Relaxed structures from a DFT study of Li on Be's site next to a vacancy of O in BeO (P63mc)

They can include metastable forms and reference structures, such as a clean host or a free molecule. Learned potentials proposed many of the starting structures, and made any amorphous part.

A periodic cell (Be149LiO149, charge +1), relaxed in HSE06:
299
Lattice="13.4213 0 0 -6.7107 11.6232 0 0 0 13.0724" pbc="T T T"
Be 0.004 1.55 0.002
Be 8.055 1.547 0.019
Be 10.745 1.545 0.011
Be 2.682 1.551 -0.001
Be 5.358 1.551 0.008
Be -1.332 3.878 0.006
Be 4.023 3.875 0.001
Be 9.399 3.874 0.019
Be -2.679 6.203 0.004
Be 0.005 6.2 0.001
Be 5.366 6.201 0.001
Be 8.047 6.207 0.008
Be -4.028 8.527 0.001
Be -1.341 8.523 0.001
Be 1.344 8.519 0.001
Be 6.709 8.525 -0.001
Be -5.37 10.849 0
Be -2.687 10.848 0.001
Be -0.001 10.842 0.004
Be 2.686 10.838 0.006
Be 5.371 10.845 0.002
O 2.682 1.55 1.645
O -0.002 1.551 1.647
O -1.342 3.876 1.647
O 1.34 3.875 1.645
O 4.022 3.876 1.648
O -2.682 6.201 1.646
O -0.001 6.2 1.646
O 2.682 6.2 1.644
O 5.365 6.202 1.648
O -4.026 8.525 1.646
O -1.342 8.524 1.646
O 1.341 8.524 1.646
O 4.025 8.525 1.645
O 6.71 8.526 1.645
O -5.37 10.849 1.646
O -2.685 10.847 1.646
O 0 10.846 1.646
O 2.683 10.847 1.648
O 5.367 10.849 1.647
O 5.366 1.546 1.651
O 10.738 1.549 1.65
O 8.053 1.553 1.67
O 6.716 3.871 1.664
O 9.392 3.873 1.67
O 8.055 6.204 1.651
Be 1.342 0.775 2.178
Be 4.019 0.772 2.177
Be 6.699 0.766 2.172
Be 9.402 0.767 2.174
Be 12.084 0.772 2.179
Be 0.004 3.1 2.178
Be 2.68 3.099 2.176
Be 5.357 3.098 2.169
Be 8.048 3.102 2.176
Be 10.748 3.097 2.174
Be -1.338 5.428 2.178
Be 1.343 5.425 2.177
Be 4.022 5.427 2.176
Be 6.706 5.435 2.169
Be 9.397 5.439 2.172
Be 0.001 7.749 2.177
Be 2.684 7.748 2.177
Be -2.684 7.754 2.177
Be 5.367 7.752 2.176
Be 8.051 7.757 2.177
Be -4.029 10.075 2.177
Be -1.346 10.071 2.177
Be 1.341 10.069 2.178
Be 4.028 10.07 2.178
Be 6.711 10.074 2.178
O 1.338 0.776 3.825
O 4.02 0.773 3.821
O 6.705 0.765 3.818
O 9.4 0.768 3.823
O 12.077 0.776 3.828
O -0.001 3.1 3.826
O 2.676 3.098 3.821
O 5.356 3.099 3.819
O 10.746 3.099 3.823
O -1.342 5.425 3.827
O 1.34 5.425 3.824
O 4.021 5.427 3.82
O 6.705 5.436 3.819
O 9.401 5.435 3.818
O 0 7.749 3.825
O -2.684 7.752 3.824
O 2.682 7.751 3.824
O 5.366 7.757 3.821
O 8.052 7.755 3.821
O -4.029 10.075 3.822
O -1.344 10.072 3.824
O 1.341 10.073 3.827
O 4.025 10.075 3.826
O 6.708 10.077 3.825
O 8.049 3.102 3.914
Be 5.354 1.543 4.349
Be 8.049 1.483 4.309
Be 6.639 3.916 4.325
Be 9.45 3.912 4.308
Be 8.051 6.215 4.349
Be 0.002 1.55 4.356
Be 10.745 1.546 4.354
Be 2.679 1.55 4.356
Be -1.328 3.879 4.355
Be 1.341 3.877 4.355
Be 4.006 3.88 4.353
Be -2.675 6.212 4.354
Be 0.004 6.201 4.356
Be 2.682 6.201 4.356
Be 5.354 6.214 4.353
Be -4.028 8.53 4.354
Be -1.341 8.524 4.353
Be 1.342 8.52 4.356
Be 4.024 8.524 4.355
Be 6.708 8.529 4.356
Be -5.371 10.85 4.356
Be -2.69 10.847 4.354
Be -0.007 10.834 4.354
Be 2.687 10.835 4.355
Be 5.37 10.847 4.356
Be 8.04 3.107 5.918
O 2.681 1.549 6.003
O 5.367 1.534 5.986
O 8.049 1.546 5.992
O -0.006 1.551 6.005
O 10.728 1.555 6.01
O -1.35 3.875 6.008
O 1.335 3.876 6
O 4.013 3.878 5.987
O 6.698 3.882 6.008
O 9.396 3.88 5.992
O -2.685 6.199 6.006
O -0.002 6.2 6.005
O 2.68 6.202 6.002
O 5.359 6.21 5.987
O 8.066 6.209 5.986
O -4.024 8.528 5.999
O -1.341 8.523 6.001
O 1.341 8.526 6.005
O 4.022 8.53 6
O 6.71 8.528 6.003
O -5.371 10.85 6.003
O -2.687 10.844 5.999
O 0 10.849 6.006
O 2.68 10.855 6.008
O 5.365 10.853 6.005
Be 1.341 0.774 6.535
Be 4.016 0.767 6.535
Be 6.692 0.772 6.521
Be 9.397 0.774 6.523
Be 12.082 0.774 6.536
Be 0.004 3.099 6.53
Be 2.678 3.101 6.536
Be 5.326 3.077 6.547
Be 10.739 3.099 6.523
Be -1.339 5.429 6.531
Be 1.344 5.425 6.535
Be 4.027 5.424 6.533
Be 9.388 5.442 6.521
Be 6.709 5.472 6.548
Be 0 7.749 6.533
Be 2.685 7.747 6.535
Be -2.685 7.758 6.527
Be 5.365 7.754 6.536
Be 8.055 7.762 6.535
Be -4.03 10.076 6.534
Be -1.351 10.07 6.527
Be 1.34 10.068 6.531
Be 4.029 10.071 6.53
Be 6.711 10.076 6.535
O 5.254 3.011 8.127
O 6.73 5.567 8.127
O 4.009 0.745 8.181
O 1.332 0.773 8.181
O 6.715 0.772 8.182
O 9.382 0.782 8.187
O 12.065 0.783 8.186
O -0.001 3.097 8.18
O 2.657 3.096 8.179
O 10.725 3.107 8.187
O -1.344 5.425 8.187
O 1.342 5.425 8.182
O 4.033 5.42 8.176
O 9.399 5.422 8.182
O 0 7.749 8.183
O 2.684 7.749 8.182
O -2.681 7.759 8.179
O 5.358 7.774 8.18
O 8.07 7.778 8.181
O -4.03 10.076 8.182
O -1.349 10.066 8.179
O 1.341 10.075 8.187
O 4.028 10.076 8.18
O 6.707 10.083 8.181
Be 0.003 1.546 8.717
Be 2.676 1.548 8.711
Be 10.743 1.546 8.737
Be 5.322 1.555 8.717
Be -1.283 3.881 8.719
Be 1.349 3.876 8.716
Be 4.024 3.853 8.701
Li 6.648 3.911 8.705
Be 0.014 6.203 8.718
Be 2.696 6.192 8.712
Be 5.386 6.212 8.701
Be 8.025 6.237 8.718
Be -2.656 6.252 8.717
Be -4.029 8.54 8.719
Be -1.34 8.522 8.716
Be 1.345 8.51 8.718
Be 4.029 8.518 8.716
Be 6.709 8.532 8.711
Be -5.371 10.85 8.715
Be -2.699 10.842 8.719
Be -0.031 10.797 8.717
Be 2.708 10.794 8.719
Be 5.373 10.848 8.717
Be 8.043 1.142 8.863
Be 9.743 4.087 8.863
O 2.683 1.548 10.359
O 5.366 1.543 10.367
O 8.055 1.541 10.355
O -0.002 1.55 10.361
O 10.736 1.55 10.371
O -1.345 3.873 10.359
O 1.341 3.874 10.361
O 4.033 3.869 10.359
O 9.404 3.877 10.355
O -2.685 6.199 10.358
O 0.001 6.199 10.361
O 2.688 6.197 10.358
O 5.376 6.196 10.359
O 8.057 6.204 10.367
O -4.024 8.526 10.364
O -1.341 8.523 10.361
O 1.343 8.523 10.361
O 4.026 8.524 10.361
O 6.711 8.526 10.359
O -5.369 10.849 10.361
O -2.685 10.845 10.364
O 0 10.849 10.358
O 5.367 10.85 10.361
O 2.684 10.851 10.359
O 6.734 3.861 10.485
Be 1.345 0.774 10.895
Be 4.019 0.774 10.896
Be 6.674 0.769 10.923
Be 9.419 0.763 10.928
Be 12.092 0.768 10.901
Be 0.012 3.097 10.899
Be 2.693 3.1 10.891
Be 5.383 3.107 10.907
Be 8.033 3.111 10.928
Be 10.76 3.084 10.928
Be -1.335 5.43 10.901
Be 1.35 5.423 10.894
Be 4.036 5.419 10.885
Be 6.711 5.408 10.907
Be 9.382 5.459 10.923
Be 0.002 7.748 10.897
Be 2.689 7.743 10.894
Be 5.372 7.741 10.891
Be -2.686 7.759 10.899
Be 8.05 7.755 10.896
Be -4.029 10.075 10.897
Be -1.352 10.069 10.899
Be 1.341 10.064 10.901
Be 4.035 10.064 10.899
Be 6.713 10.071 10.895
O 1.341 0.775 12.539
O 4.025 0.773 12.542
O 6.713 0.775 12.549
O 12.079 0.775 12.542
O -0.001 3.1 12.54
O 2.683 3.099 12.539
O -1.342 5.424 12.539
O 1.342 5.424 12.538
O 4.028 5.423 12.538
O 9.396 5.422 12.549
O -2.684 7.748 12.54
O 0 7.749 12.539
O 2.684 7.749 12.538
O 5.368 7.75 12.539
O 8.054 7.752 12.542
O -4.027 10.074 12.541
O -1.341 10.073 12.54
O 1.342 10.073 12.539
O 4.026 10.074 12.54
O 6.709 10.075 12.539
O 9.397 0.772 12.55
O 5.363 3.093 12.565
O 8.074 3.088 12.565
O 10.74 3.1 12.55
O 6.713 5.433 12.565
Be 1.346 3.876 13.071
Be 6.708 3.876 13.069
Be 2.687 6.197 13.069
Be 4.027 8.52 13.071

A periodic cell (Be149LiO149, net moment 1 μB), relaxed in HSE06:
299
Lattice="13.4213 0 0 -6.7107 11.6232 0 0 0 13.0724" pbc="T T T"
Be 0.002 1.55 0
Be 8.054 1.549 0.008
Be 10.739 1.548 0.003
Be 5.363 1.552 0.004
Be -1.339 3.876 0.001
Be 4.025 3.874 0.002
Be 9.396 3.874 0.008
Be -2.684 6.2 0
Be 0.002 6.199 0
Be 5.369 6.2 0.002
Be 8.048 6.203 0.004
Be -4.028 8.525 0
Be -1.342 8.524 0
Be 1.343 8.522 0
Be -5.369 10.849 0
Be -2.686 10.849 0
Be -0.001 10.848 0
Be 2.685 10.845 0.001
Be 5.369 10.847 0
O 2.683 1.55 1.646
O 10.737 1.55 1.647
O -0.001 1.55 1.647
O -1.342 3.875 1.647
O 1.34 3.875 1.646
O -2.683 6.2 1.646
O -0.001 6.2 1.646
O 2.682 6.2 1.645
O -4.026 8.525 1.646
O -1.342 8.524 1.646
O 1.341 8.524 1.646
O 4.025 8.525 1.646
O 6.71 8.525 1.646
O -5.369 10.849 1.646
O -2.685 10.847 1.646
O 0 10.847 1.646
O 2.684 10.848 1.647
O 5.368 10.849 1.647
O 5.368 1.547 1.652
O 8.053 1.547 1.655
O 4.023 3.876 1.651
O 6.712 3.874 1.651
O 9.397 3.875 1.655
O 5.366 6.202 1.651
O 8.055 6.202 1.652
Be 1.342 0.775 2.178
Be 4.024 0.774 2.178
Be 6.707 0.772 2.176
Be 9.397 0.772 2.176
Be 12.081 0.774 2.178
Be 0.001 3.1 2.178
Be 2.683 3.1 2.178
Be 5.366 3.101 2.176
Be 8.049 3.102 2.175
Be 10.74 3.1 2.176
Be -1.341 5.426 2.178
Be 1.343 5.425 2.177
Be 4.024 5.426 2.178
Be 6.709 5.426 2.176
Be 9.396 5.429 2.176
Be 0 7.749 2.178
Be 2.684 7.748 2.178
Be 5.368 7.75 2.178
Be -2.685 7.751 2.178
Be 8.052 7.752 2.178
Be -4.027 10.074 2.178
Be -1.344 10.073 2.178
Be 1.341 10.072 2.178
Be 4.027 10.072 2.178
Be 6.711 10.073 2.178
O 1.34 0.775 3.825
O 4.023 0.774 3.822
O 6.711 0.771 3.822
O 9.396 0.774 3.825
O 12.078 0.776 3.826
O -0.002 3.1 3.825
O 2.68 3.098 3.823
O 5.367 3.1 3.826
O 8.051 3.101 3.837
O 10.739 3.099 3.825
O -1.342 5.425 3.825
O 1.34 5.425 3.824
O 4.023 5.427 3.821
O 6.709 5.425 3.826
O 9.398 5.426 3.822
O -2.684 7.749 3.825
O 0 7.749 3.825
O 2.683 7.75 3.824
O 5.367 7.753 3.823
O 8.052 7.753 3.822
O -4.028 10.074 3.823
O -1.342 10.073 3.825
O 1.342 10.074 3.826
O 4.025 10.075 3.825
O 6.709 10.075 3.825
Be 8.051 1.536 4.331
Be 9.406 3.883 4.331
Be 5.363 1.547 4.354
Be 10.74 1.548 4.354
Be 0.001 1.55 4.357
Be 2.683 1.551 4.358
Be -1.339 3.876 4.356
Be 1.342 3.875 4.357
Be 4.02 3.878 4.356
Be 6.694 3.884 4.352
Be -2.682 6.203 4.356
Be 0.001 6.2 4.357
Be 2.684 6.2 4.358
Be 5.363 6.204 4.356
Be 8.052 6.205 4.354
Be -4.027 8.526 4.356
Be -1.342 8.524 4.356
Be 1.342 8.522 4.357
Be 4.026 8.524 4.357
Be 6.709 8.525 4.358
Be -5.369 10.849 4.357
Be -2.687 10.848 4.356
Be -0.002 10.845 4.356
Be 2.685 10.844 4.356
Be 5.369 10.848 4.357
O 2.682 1.549 6.003
O 5.367 1.535 5.989
O 8.054 1.549 5.999
O -0.003 1.551 6.004
O 10.734 1.551 6.006
O -1.347 3.875 6.004
O 1.336 3.876 6.001
O 4.015 3.879 5.989
O 6.714 3.873 6.028
O 9.396 3.874 5.999
O -2.685 6.198 6.005
O -0.002 6.2 6.004
O 2.68 6.202 6.002
O 5.359 6.207 5.989
O 8.065 6.208 5.989
O -4.023 8.527 6.001
O -1.342 8.524 6.003
O 1.34 8.526 6.004
O 4.022 8.529 6.001
O 6.71 8.526 6.003
O -5.37 10.849 6.003
O -2.686 10.844 6
O 0.001 10.849 6.005
O 2.682 10.852 6.005
O 5.366 10.851 6.004
Be 8.055 3.098 6.339
Be 1.342 0.775 6.537
Be 4.022 0.77 6.538
Be 6.697 0.775 6.531
Be 9.4 0.772 6.531
Be 12.082 0.774 6.537
Be 0.001 3.1 6.535
Be 2.681 3.102 6.539
Be 10.742 3.097 6.531
Be -1.341 5.427 6.535
Be 1.343 5.425 6.536
Be 4.028 5.423 6.536
Be 9.388 5.436 6.531
Be 0 7.749 6.535
Be 2.684 7.748 6.536
Be -2.685 7.753 6.534
Be 5.365 7.751 6.539
Be 8.055 7.756 6.538
Be -4.027 10.074 6.536
Be -1.346 10.073 6.534
Be 1.34 10.072 6.535
Be 4.027 10.072 6.535
Be 6.711 10.074 6.537
Be 5.335 3.082 6.557
Be 6.71 5.462 6.558
O 5.25 3.02 8.134
O 6.721 5.566 8.133
O 4.01 0.747 8.182
O 1.334 0.774 8.182
O 6.717 0.78 8.181
O 9.395 0.772 8.183
O 12.073 0.778 8.184
O -0.006 3.1 8.182
O 2.654 3.098 8.181
O 10.739 3.101 8.183
O -1.343 5.425 8.184
O 1.339 5.426 8.182
O 4.028 5.423 8.177
O 9.394 5.416 8.181
O -0.001 7.749 8.183
O -2.682 7.751 8.182
O 2.682 7.75 8.182
O 5.355 7.776 8.181
O 8.069 7.777 8.182
O -4.028 10.074 8.182
O -1.343 10.071 8.182
O 1.341 10.074 8.184
O 4.023 10.079 8.182
O 6.708 10.081 8.182
Be 0.001 1.549 8.716
Be 2.68 1.55 8.711
Be 10.741 1.547 8.724
Be 5.336 1.56 8.712
Be -1.32 3.88 8.719
Be 1.341 3.875 8.716
Be 4.03 3.856 8.704
Li 6.745 3.855 8.673
Be -2.677 6.215 8.718
Be 0.005 6.201 8.716
Be 2.693 6.194 8.712
Be 5.386 6.205 8.704
Be 8.027 6.222 8.712
Be -4.026 8.533 8.718
Be -1.341 8.523 8.716
Be 1.343 8.518 8.716
Be 4.025 8.524 8.716
Be 6.709 8.528 8.711
Be -5.37 10.849 8.715
Be -2.692 10.844 8.718
Be -0.009 10.834 8.718
Be 2.69 10.827 8.719
Be 5.369 10.848 8.716
Be 8.058 1.407 8.764
Be 9.522 3.941 8.764
O 2.683 1.549 10.361
O 5.366 1.545 10.365
O 8.055 1.545 10.354
O 10.737 1.55 10.364
O -0.001 1.55 10.362
O -1.343 3.874 10.362
O 1.339 3.875 10.363
O 4.027 3.872 10.362
O 9.4 3.875 10.354
O -2.685 6.2 10.361
O -0.001 6.2 10.362
O 2.685 6.199 10.36
O 5.371 6.2 10.362
O 8.056 6.204 10.365
O -4.024 8.526 10.365
O -1.342 8.523 10.362
O 1.341 8.524 10.362
O 4.024 8.525 10.363
O 6.711 8.526 10.361
O -5.369 10.849 10.362
O -2.685 10.845 10.365
O -0.001 10.848 10.361
O 2.684 10.849 10.362
O 5.368 10.849 10.362
O 6.722 3.868 10.489
Be 1.345 0.775 10.893
Be 4.026 0.777 10.894
Be 6.693 0.776 10.9
Be 9.403 0.77 10.905
Be 12.084 0.772 10.896
Be 0.005 3.099 10.896
Be 2.691 3.102 10.891
Be 5.385 3.11 10.899
Be 8.033 3.111 10.91
Be 10.745 3.095 10.905
Be -1.341 5.427 10.896
Be 1.346 5.424 10.893
Be 4.035 5.419 10.886
Be 6.71 5.404 10.899
Be 9.385 5.439 10.9
Be 0 7.749 10.895
Be 2.686 7.745 10.893
Be 5.37 7.741 10.891
Be 8.051 7.748 10.894
Be -2.686 7.753 10.895
Be -4.027 10.074 10.896
Be -1.346 10.073 10.895
Be 1.341 10.071 10.896
Be 4.029 10.069 10.896
Be 6.712 10.071 10.893
O 1.341 0.775 12.54
O 4.024 0.773 12.542
O 6.712 0.775 12.543
O 9.397 0.772 12.543
O 12.079 0.775 12.541
O -0.001 3.1 12.541
O 2.681 3.099 12.541
O 10.74 3.099 12.543
O -1.342 5.425 12.54
O 1.342 5.425 12.54
O 4.027 5.424 12.541
O 9.395 5.423 12.543
O -2.684 7.749 12.541
O 0 7.749 12.54
O 2.684 7.749 12.54
O 5.367 7.752 12.541
O 8.054 7.752 12.542
O -4.027 10.074 12.542
O -1.342 10.073 12.541
O 1.342 10.073 12.54
O 4.026 10.074 12.541
O 6.71 10.075 12.54
O 5.358 3.092 12.563
O 8.07 3.089 12.562
O 6.712 5.437 12.563
Be 2.684 1.551 13.071
Be 1.344 3.875 13.071
Be 6.709 3.875 13.062
Be 2.687 6.198 13.07
Be 4.027 8.522 13.071
Be 6.71 8.524 13.071

A periodic cell (Be149LiO149, charge -1), relaxed in HSE06:
299
Lattice="13.4213 0 0 -6.7107 11.6232 0 0 0 13.0724" pbc="T T T"
Be 5.368 1.553 0.002
Be 8.054 1.553 0
Be 4.027 3.873 0.004
Be 9.392 3.872 0
Be 5.37 6.2 0.004
Be 8.05 6.198 0.002
O 0 1.55 1.646
O 2.683 1.55 1.646
O 10.737 1.55 1.644
O -1.342 3.875 1.645
O 1.341 3.875 1.646
O -2.684 6.199 1.645
O -0.001 6.2 1.646
O 2.682 6.2 1.646
O -4.026 8.524 1.646
O -1.342 8.524 1.646
O 1.341 8.524 1.646
O 4.025 8.525 1.646
O 6.71 8.525 1.646
O -5.369 10.849 1.646
O -2.684 10.847 1.646
O 0 10.848 1.645
O 2.684 10.848 1.645
O 5.368 10.849 1.646
O 5.369 1.547 1.653
O 8.053 1.547 1.651
O 4.024 3.875 1.654
O 6.711 3.874 1.65
O 9.398 3.875 1.651
O 5.366 6.201 1.654
O 8.055 6.2 1.653
Be 1.343 0.775 2.179
Be 4.027 0.776 2.18
Be 6.712 0.776 2.181
Be 9.394 0.776 2.179
Be 12.078 0.775 2.177
Be -0.001 3.1 2.178
Be 2.685 3.1 2.18
Be 5.373 3.102 2.184
Be 8.05 3.101 2.181
Be 10.735 3.1 2.179
Be -1.344 5.424 2.177
Be 1.342 5.425 2.178
Be 4.026 5.424 2.181
Be 6.711 5.419 2.184
Be 9.395 5.423 2.181
Be -2.685 7.748 2.178
Be -0.001 7.749 2.178
Be 2.684 7.749 2.178
Be 5.368 7.748 2.18
Be 8.053 7.748 2.18
Be -4.026 10.073 2.178
Be -1.342 10.074 2.178
Be 1.341 10.075 2.177
Be 4.025 10.074 2.178
Be 6.711 10.073 2.179
O 1.342 0.774 3.824
O 4.024 0.774 3.823
O 6.713 0.773 3.824
O 9.397 0.774 3.824
O 12.081 0.774 3.823
O 0 3.099 3.823
O 2.682 3.098 3.823
O 5.373 3.101 3.833
O 8.053 3.099 3.829
O 10.739 3.098 3.824
O -1.342 5.424 3.824
O 1.341 5.425 3.824
O 4.023 5.426 3.822
O 6.712 5.42 3.833
O 9.398 5.423 3.824
O -2.684 7.748 3.824
O 0 7.749 3.824
O 2.683 7.75 3.824
O 5.369 7.752 3.823
O 8.053 7.751 3.823
O -4.027 10.074 3.823
O -1.342 10.073 3.824
O 1.342 10.073 3.824
O 4.027 10.074 3.823
O 6.711 10.074 3.825
Be 0 1.55 4.358
Be 5.37 1.55 4.361
Be 10.737 1.55 4.359
Be 2.686 1.551 4.36
Be 8.054 1.554 4.364
Be -1.343 3.874 4.358
Be 1.343 3.874 4.359
Be 4.028 3.875 4.361
Be 6.718 3.87 4.395
Be 9.392 3.871 4.363
Be -2.687 6.197 4.361
Be -0.001 6.199 4.358
Be 2.685 6.199 4.36
Be 5.368 6.197 4.361
Be 8.054 6.198 4.361
Be -4.027 8.523 4.358
Be -1.343 8.524 4.359
Be 1.342 8.525 4.358
Be 4.027 8.523 4.359
Be 6.711 8.522 4.36
Be -5.368 10.848 4.358
Be -2.684 10.849 4.358
Be 2.684 10.85 4.358
Be 5.369 10.848 4.358
Be 0.001 10.851 4.361
O 0.001 1.55 6.003
O 2.684 1.549 6.003
O 5.367 1.536 5.99
O 8.06 1.544 6.001
O 10.742 1.547 6.001
O -1.34 3.875 6.001
O 1.338 3.876 6.001
O 4.016 3.88 5.991
O 6.726 3.866 6.048
O 9.404 3.871 6.001
O -2.683 6.198 6.004
O -0.002 6.2 6.003
O 2.679 6.202 6.003
O 5.359 6.205 5.991
O 8.064 6.207 5.99
O -4.023 8.526 6
O -1.342 8.524 6.003
O 1.34 8.525 6.003
O 4.023 8.527 6.001
O 6.711 8.524 6.003
O -5.368 10.848 6.003
O -2.685 10.844 6
O 0.001 10.848 6.004
O 2.685 10.847 6.001
O 5.369 10.848 6.003
Be 1.344 0.776 6.538
Be 4.03 0.774 6.541
Be 6.713 0.787 6.541
Be 9.396 0.777 6.54
Be 12.08 0.775 6.537
Be -0.001 3.101 6.538
Be 2.686 3.103 6.541
Be 10.736 3.098 6.54
Be -1.345 5.423 6.537
Be 1.342 5.425 6.537
Be 4.031 5.422 6.539
Be 9.386 5.417 6.541
Be -2.686 7.746 6.538
Be -0.001 7.749 6.536
Be 2.684 7.749 6.537
Be 5.366 7.746 6.541
Be 8.056 7.746 6.541
Be -4.024 10.072 6.538
Be -1.341 10.076 6.538
Be 1.341 10.077 6.537
Be 4.025 10.073 6.538
Be 6.711 10.071 6.538
Be 5.357 3.089 6.566
Be 8.085 3.081 6.622
Be 6.714 5.44 6.566
O 5.241 3.025 8.139
O 6.711 5.572 8.139
O 4.01 0.748 8.182
O 1.337 0.773 8.182
O 6.72 0.791 8.178
O 9.409 0.762 8.178
O 12.083 0.773 8.182
O -0.006 3.1 8.183
O 2.651 3.099 8.182
O 10.755 3.093 8.178
O -1.343 5.424 8.182
O 1.337 5.427 8.183
O 4.022 5.426 8.179
O 9.386 5.408 8.178
O -2.684 7.746 8.183
O -0.001 7.75 8.182
O 2.679 7.752 8.183
O 5.352 7.778 8.182
O 8.068 7.777 8.182
O -4.026 10.073 8.183
O -1.339 10.074 8.183
O 1.341 10.075 8.182
O 4.023 10.078 8.183
O 6.71 10.079 8.182
Be -0.001 1.551 8.713
Be 2.684 1.551 8.71
Be 5.354 1.564 8.704
Be 8.087 1.625 8.668
Be 10.736 1.551 8.71
Li 6.785 3.832 8.66
Be 9.347 3.807 8.668
Be -1.347 3.875 8.715
Be 1.335 3.874 8.715
Be 4.031 3.857 8.706
Be -2.698 6.185 8.712
Be -0.003 6.199 8.714
Be 2.69 6.195 8.712
Be 5.386 6.203 8.706
Be 8.034 6.204 8.704
Be -4.025 8.527 8.715
Be -1.343 8.524 8.714
Be 1.34 8.526 8.714
Be 4.023 8.529 8.715
Be 6.71 8.523 8.71
Be -5.368 10.848 8.713
Be -2.686 10.846 8.715
Be 5.367 10.849 8.713
Be 0.006 10.868 8.712
Be 2.682 10.852 8.715
O 8.056 1.555 10.346
O 9.392 3.869 10.346
O 2.682 1.55 10.362
O 5.365 1.547 10.364
O 10.739 1.549 10.359
O -0.001 1.55 10.362
O -1.343 3.875 10.362
O 1.337 3.876 10.364
O 4.02 3.875 10.366
O -2.686 6.198 10.36
O -0.002 6.2 10.362
O 2.681 6.201 10.362
O 5.365 6.204 10.366
O 8.053 6.204 10.364
O -4.025 8.526 10.365
O -1.343 8.524 10.361
O 1.34 8.525 10.362
O 4.022 8.527 10.364
O 6.71 8.525 10.362
O -5.369 10.848 10.362
O -2.685 10.846 10.365
O 2.683 10.849 10.362
O 5.368 10.849 10.362
O 0 10.851 10.36
O 6.71 3.875 10.497
Be 1.344 0.776 10.891
Be 4.032 0.78 10.89
Be 6.713 0.79 10.877
Be 9.387 0.784 10.882
Be 12.077 0.776 10.891
Be -0.002 3.101 10.892
Be 2.689 3.103 10.89
Be 5.386 3.112 10.895
Be 8.035 3.11 10.886
Be 10.725 3.102 10.882
Be -1.347 5.424 10.89
Be 1.343 5.425 10.891
Be 4.033 5.42 10.887
Be 6.709 5.403 10.895
Be 9.383 5.415 10.877
Be -2.687 7.746 10.89
Be -0.001 7.75 10.891
Be 2.684 7.748 10.891
Be 5.368 7.742 10.89
Be 8.051 7.742 10.89
Be -4.025 10.073 10.893
Be -1.341 10.077 10.89
Be 1.34 10.078 10.89
Be 4.024 10.075 10.892
Be 6.71 10.071 10.891
O 1.341 0.775 12.54
O 4.024 0.773 12.543
O 6.712 0.777 12.538
O 9.395 0.774 12.537
O 12.079 0.775 12.54
O -0.002 3.099 12.541
O 2.68 3.099 12.543
O 10.738 3.1 12.537
O -1.343 5.425 12.539
O 1.34 5.425 12.541
O 4.025 5.425 12.544
O 9.394 5.422 12.538
O -2.684 7.749 12.54
O -0.001 7.749 12.54
O 2.683 7.75 12.541
O 5.366 7.753 12.543
O 8.053 7.752 12.543
O -4.027 10.074 12.542
O -1.342 10.074 12.54
O 1.341 10.074 12.539
O 4.026 10.075 12.541
O 6.71 10.075 12.54
O 5.354 3.092 12.566
O 8.066 3.092 12.563
O 6.71 5.44 12.566
Be -0.001 1.55 13.07
Be 2.685 1.551 13.07
Be 10.734 1.552 13.067
Be -1.345 3.874 13.068
Be 1.342 3.874 13.07
Be 6.711 3.874 13.058
Be -2.689 6.196 13.068
Be -0.001 6.199 13.07
Be 2.686 6.198 13.07
Be -4.028 8.523 13.07
Be -1.343 8.524 13.07
Be 1.342 8.525 13.07
Be 4.027 8.524 13.07
Be 6.71 8.522 13.07
Be -5.369 10.849 13.071
Be -2.684 10.85 13.07
Be 5.368 10.849 13.07
Be 0 10.854 13.068
Be 2.683 10.851 13.068
